r2SCAN+D4 gives Li4Ag2PoTe2 [P-3m1] a G of 16 GPa and a Young's modulus E of 42 GPa.
AMSET without the carriers' screening of phonons (r2SCAN's bands fitted to HSE06's, with spin-orbit coupling) predicts that orthorhombic Mg2HgTe3 [Fdd2, No. 43] (temperature: 900, bands: hse06, carriers: holes, doping: 19) has a μp at 900 K from AMSET of 5 cm² V⁻¹ s⁻¹, a hole drift mobility along the second-best axis at T = 900 K from AMSET of 5 cm² V⁻¹ s⁻¹, a fraction of hole scattering due to polar phonons in the pure crystal at 900 K of 96 %, a 1/τ_POP (holes, pure crystal, 900 K) of 346.6 per ps, a μh (p = 10¹⁹ cm⁻³, 900 K, AMSET) of 5 cm² V⁻¹ s⁻¹ and an AMSET electrical conductivity at 900 K for a hole concentration of 10¹⁹ cm⁻³ of 8 S/cm.